Computed values

Crystal, Symmetry, Functional, Calculated minimum direct band gap [eV], experimental value
AgAlS₂, "P3m1, no. 156", hybrid DFT (HSE06), 2.94, "AgAlS2 (chalcopyrite, I-42d): band gap = 3.13 eV"
double perovskite Cs₂AgAuCl₆, "I4/mmm, no. 139", hybrid DFT (HSE06), 1.07, -
LiSi₅S, "P3̄m1, no. 164", hybrid DFT (HSE06), 2.04, -
TaOI₂, "C2/m, no. 12", hybrid DFT (HSE06), 1.87, -